DFT results

With LC-ωPBE, we obtain for InAl3SbAs3 (P1) a calculated minimum direct band gap of 5.729 eV. With PBEsol, we obtain for manganese boride (Mn$_5$B$_2$) (C2/c, #15) a V/N of 9.1 A^3/atom. With PBEsol, we obtain for barium strontium aluminum oxide (Ba$_2$SrAlO) (P4/mmm, #123) (at the lattice parameters of Ba$_2$SrInO) a D(E) averaged from about 0.2 eV below to about 0.2 eV above E$_F$ of 0.739 states/eV per atom, a Hill-averaged shear modulus G$_H$ of 21.31 GPa, an aggregate Young's modulus Y (VRH) of 53.19 GPa, a second-order elastic constant C$_{11}$ of 59.45 GPa, a second-order elastic constant C$_{12}$ of 14.56 GPa and a second-order elastic constant C$_{13}$ of 27.49 GPa. With BLYP, we obtain for YCuF6 (R-3m) (remark: doubtful; without LO-TO splitting) a highest phonon wavenumber at q = 0 (without LO–TO splitting) of 537 1/cm. Calculations on bismuth oxytelluride (I4/mmm, #139) (uniaxial [110] strain of +1%, laterally clamped) with PBEsol yield a D(E) averaged from about 0.2 eV below to about 0.2 eV above E$_F$ of 0.059 states/eV per atom, an E$_{strain}$ of 0.856 meV/atom and an axial stress under uniaxial loading (tensile positive) of 1.624 GPa. With rVV10, we obtain for Pb$_4$H$_6$Cl$_{10}$Si$_4$ (P$\bar{1}$, #2) (external pressure of 1.5 GPa) a V/N of 22.2 A^3/atom. Calculations on intermetallic Mn$_3$Fe$_7$Ni$_2$Pd$_2$ (P4mm, #99) with SevenNet-0 (machine-learned potential) yield a V/N of 11.6 A^3/atom. Calculations on Cs2CuAuCl6 (I4/mmm) with PBEsol yield a formation enthalpy of -1.18 eV atom⁻¹. With r2SCAN, we obtain for gold germanide (Au$_3$Ge) (Pmmn, #59) a volumetric mass density of 15.50 g cm⁻³, a mean distance to the closest neighbouring atom of 2.839 Å, an a-axis length of 4.901 Å, a length of lattice vector b of 5.845 Å, a c-axis lattice parameter of 4.964 Å and a mean bond length between the Au site and its 12 nearest neighbours of 2.931 Å. With r2SCAN, we obtain for barium silver sodium selenide (BaAgNaSe$_2$) (Cmme, #67) (at the lattice parameters of BaAgCuSe$_2$) an electron effective mass of 0.20 m_e. With MACE-MPA-0 (machine-learned potential), we obtain for TaWMo$_2$Si$_2$Ge$_6$ (Imm2, #44) a bulk modulus K of 169 GPa. In experiments on unstrained MgTe (zincblende, F-43m), the band gap is 3.4 eV (direct, low temperature). Calculations on magnesium telluride (Fm$\bar{3}$m, #225) (uniaxial [001] strain of +1%, laterally clamped) with M11 yield a calculated minimum direct band gap of 7.697 eV and a median optical excitation energy of 10.33 eV.